DFT results

Within PET-OMat-S (machine-learned potential), LaPd2Sn [R-3m] is found to have a compression modulus of 78 GPa.

magnesium metagermanate [C2/m] was studied in DFT-r2SCAN, where its compression modulus equals 135 GPa. Measurements on MgGeO3 (ilmenite structure, R-3) find a bulk modulus of 187 GPa (isothermal, pressure derivative assumed 4, static compression).

Within MACE-MPA-0 (machine-learned potential), RhCdIn [Imma] is found to have a compression modulus of 78 GPa.

Within DFT-PBEsol, PdSiGe [Pmn2_1] is found to have a compression modulus of 129 GPa.

HgBe2ZnS2Se2 [Cmm2] was studied in MACE-MPA-0 (machine-learned potential), where its compression modulus equals 67 GPa.

IrRhZnSn [F-43m] was studied in DFT-PBEsol, where its compression modulus equals 208 GPa.

ruthenium monosilicide [R-3m] was studied in DFT-r2SCAN, where its compression modulus equals 281 GPa.

Hf2NbGe [P4/mmm] was studied in DFT-PBEsol, where its compression modulus equals 139 GPa.

KB2NbO6 [R-3] was studied in DFT-PBEsol, where its compression modulus equals 52 GPa.

Within DFT-PBEsol, TaIrAl [Imma] is found to have a compression modulus of 244 GPa.

Within DFT-PBEsol, Sc2YAl3N6 [P3m1] is found to have a compression modulus of 218 GPa.

CaCdSi2N4 [I-4] was studied in SevenNet-0 (machine-learned potential), where its compression modulus equals 145 GPa.

HgCd4Se5 [R3m] was studied in DFT-PBEsol, where its compression modulus equals 52 GPa.

Within DFT-PBEsol, LaYCN2O2 [P3m1] is found to have a compression modulus of 116 GPa.

Within DFT-HSE06, Al5N3O3 [Pmm2] is found to have a compression modulus of 135 GPa.

Within rVV10, La2H2ClI3 [P3m1] is found to have a compression modulus of 27 GPa.